Simulation summary

scandium tantalum vanadium oxide (Sc2TaVO8) (space group #82) / DFT-PBEsol / ΔE_f -3.09 eV/atom
zinc-blende GaAs(110) surface (space group #216), 6.0 Å thick film / MACE-MPA-0 (machine-learned potential) / surface energy per unit area 0.58 J/m²; vs expt.: surface energy 0.73 J/m² (single crystal, (110) face, indentation bend fracture)
Sb2S3 (space group #166) / rev-vdW-DF2 (remark: doubtful: the gap is so narrow that the bands may be inverted) / average electron effective mass 0.18 m_0
ordered GeS0.5Se0.5 (space group #31), I on the S site, substitution level 1/8 / rVV10 / a-axis lattice constant 3.850 Å / unit cell dimension b 11.15 Å / c-axis lattice parameter 4.510 Å / mean dopant–neighbour distance over the 3 closest atoms 3.017 Å / relative change in volume per atom 2.135 %